First-principles data

Q: What does LDA give for the (001) surface of Sb4Se3Te3 (Immm) (10.8 Å film)?
A: The work function is 4.59 eV.